Simulation summary

[HSE06] Ca5Mg (P-6m2), neutral Ca vacancy (site 2 of 3), 24-atom cell, Mg-rich (remark: doubtful: it includes the strain energy of another functional's geometry): ΔEf = 0.61 eV
[PBEsol] Pt4ZnCd2Al (Fmm2, orthorhombic): density of states N(E) averaged over approximately EF ± 0.4 eV = 0.244 states/eV per atom, enthalpy of mixing ΔH_mix from the I4/mmm end members Pt4Zn3Al and Pt4Cd3Al = 45.70 meV per atom
[mBEEF] Mg14InSn (P4/mmm, tetragonal), neutral Mg vacancy defect (site 3 of 5), 32 atoms per supercell, pure elements as reference (remark: doubtful: it includes the strain energy of another functional's geometry): ΔEf = 0.66 eV
[HSE06] CN (Pnnm, orthorhombic), B dopant on a C site, substitution level 1/16 (remark: doubtful: it includes the strain energy of another functional's geometry): ΔE_sub = -1.44 eV
[PBEsol] HgWO4 (C2/c), F substituting for O (4-fold site), 1 in 16: calculated maximum gap around the Fermi energy = 2.151 eV, calculated HOMO-LUMO gap = 0.000 eV
[HSE06] Mg4In2N (I41/amd), (110) surface, 4.6 Å film: workfunction = 3.70 eV
[PBEsol] YbPt3 (Pm-3m, cubic), Co dopant on a Pt site, substitution level 1/24 (remark: doubtful: the cells may be in different spin or electronic states, so their differences needn't come from the stated change): density of states N(E) averaged over approximately EF ± 0.4 eV = 2.888 states/eV per atom, spin polarisation in the vicinity of the Fermi level = -52.60 %, total magnetization of the cell = 7.923 μB
[PBEsol+D3] Ag2TeS3 (Cc, monoclinic), (010) face, 17.0 Å thin film: electron affinity = 3.66 eV
[BEEF-vdW] MnRhSb (F-43m): net spin moment = 1.17 μ_B/atom; vs experimental value: saturation moment per atom = 1.21 μB (C1_b half-Heusler)
[optB88-vdW] BaZn2Sb2, (100) slab, roughly 13 angstroms thick, using the ordered phase's crystallographic axes, outermost zinc atoms replaced by mercury: density of states N(E) averaged over approximately EF ± 0.2 eV = 0.432 states/eV per atom
[r²SCAN] PdZn7 (Fm-3m, cubic), Al dopant on a Zn site (next to 12 Zn), substitution level 1/28: lattice constant a = 7.647 Å, mean distance between the dopant and its 12 nearest neighbours = 2.701 Å, volumetric strain based on volume per atom = 0.386 %
[r²SCAN] Ba3La3As2PSe3 (Cm, monoclinic): ΔEf = -2.03 eV/atom
[r²SCAN] La4In3 (R-3), (11-20) surface, 14.6 Å film: surface energy γ = 0.77 J m⁻²
[r²SCAN] MgYAl, (10-10) film, about 9 Å thick: workfunction = 3.57 eV
[PBEsol] Pt2PdNi3 (P3m1, trigonal), (11-20) face, 4.0 Å thin film: surface energy γ = 2.30 J m⁻²
[PBEsol] A15 Mo3Sn (Pm-3n), Pt substituting for Mo, 1 in 24: density of states N(E) averaged over approximately EF ± 0.4 eV = 0.635 states/eV per atom
[PBEsol] Ca2RhPt3Sn4 (P-4m2, tetragonal), neutral antisite Rh on the Pt sublattice (4-fold site), 30 atoms per supercell, pure elements as reference: ΔEf = 0.07 eV
[PBEsol] Sc9ZrIn2 (P4/mmm, tetragonal), Y dopant on a Sc site (site 1 of 4), substitution level 1/18: density of states N(E) averaged over approximately EF ± 0.4 eV = 1.365 states/eV per atom
[MACE-MPA-0+D3(BJ) (machine-learned potential)] In2GaSe3 (C2/m, monoclinic), Pb dopant on a Ga site, substitution level 1/6: ΔE_sub = 0.49 eV
[HSE06] Zr4CoAg (P4/mmm) (remark: doubtful: it includes the strain energy of another functional's geometry): ΔEf = -0.19 eV/atom
[HSE06] zirconium silicate (I41/amd, tetragonal), vanadium dopant on a Si site, substitution level 1/8: ΔE_sub = 1.73 eV
[LDA] Mg2CdZn3O6 (Pm), neutral Cd interstitial, 24-atom cell, from the pure elements (remark: doubtful: it includes the strain energy of another functional's geometry): ΔEf = 3.07 eV
[LDA] AgCu3 (P4/mmm, tetragonal): density of states N(E) averaged over approximately EF ± 0.2 eV = 0.288 states/eV per atom
[SevenNet-0 (machine-learned potential)] Mg3MnO4 (I4/mmm) (remark: not the ground state; without LO-TO splitting): highest optical phonon frequency at Γ = 419 1/cm